An O atom (bonded to 1 In and 3 Zn; 3.09 Å from the defect) at an O vacancy holding two H (charge 0; as two H on metals; the missing O was bonded to 3 Zn; nearest metals Zn at 1.6 Å, Zn at 2.1 Å, Zn at 2.3 Å, Zn at 3.1 Å and In at 3.7 Å) in amorphous InGaZnO4 (cooled at 270 K/ps) was studied in HSE06 on r²SCAN geometries (remark: such values missed their lab check; a learned potential made the glass), where its ¹⁷O C_Q equals -1.33 MHz.